DFT results

Crystal, Symmetry, Case, Functional, Remark, Result
GeSi3O8, P2/m, on the lattice of SnSi3O8, r2SCAN, -, direction-averaged hole mass mh (harmonic mean) 1.333 m₀; Hill shear modulus 166.8 GPa; VRH-averaged elastic modulus E 392.2 GPa; ν_VRH 0.176; longitudinal sound velocity vl (polycrystalline) 9.723 km/s
Sc3YGaN5, R3m, -, RPBE, -, direction-averaged hole mass mh (harmonic mean) 0.577 m₀
TaNbO5, P2/m, -, PBE, doubtful, direction-averaged hole mass mh (harmonic mean) 2.101 m₀
NaCuTa2O6, #146, 2 GPa, AM05, -, direction-averaged hole mass mh (harmonic mean) 3.930 m₀